At the r2SCAN+rVV10 on rescaled rev-vdW-DF2 geometries level, subsurface interstitial H under the Sc-terminated ScSi(010) surface (axes c < a < b, the most weakly bound atom of an adsorbed layer of 10.3 H atoms/nm² (6 per cell), with the others left on the surface, most stable site up to 2.15 Å deep) (remark: the same calculation in rev-vdW-DF2 missed its lab check on pure metals) shows an energy relative to adsorbed H of 0.65 eV.